Computed values

ZrPtSn in F-43m was studied in PET-OMAD, quasi-harmonic to first order (on a structure that the potential relaxed and DFT didn't), where its average linear thermal expansion coefficient at 300 K (machine-learning potential) equals 8.0 10⁻⁶/K, its average linear CTE (300–1000 K, MLIP) equals 8.3 10⁻⁶/K, its average Grüneisen parameter at 300 K from a machine-learning potential equals 1.73, its axial thermal expansivity along a at T = 300 K using a machine-learned force field equals 8.0 10⁻⁶/K, its αb (300 K, MLIP) equals 8.0 10⁻⁶/K and its linear thermal expansion coefficient αc at 300 K calculated with a machine learning interatomic potential equals 8.0 10⁻⁶/K.